First-principles data

## MgZn2In2O6 (space group R3m, rhombohedral)
PBEsol results
average electron effective mass: 0.20 m_e